{"compound": "CuAg₄", "space_group": "I4/mmm", "method": "DFT-r2SCAN", "width of the hyperbolic region [eV]": 0.00, "average interband dielectric loss factor ε″ over the 800–2500 nm band": 5.7}
{"compound": "Li₂ScNpTe₄", "space_group": "P2/m", "method": "r2SCAN+rVV10", "average volume of lithium atoms by Bader partitioning [Å^3]": 4.2, "average volume of scandium atoms by Bader partitioning [Å^3]": 12.2, "average volume of neptunium atoms by Bader partitioning [Å^3]": 23.0, "average volume of tellurium atoms by Bader partitioning [Å^3]": 44.8}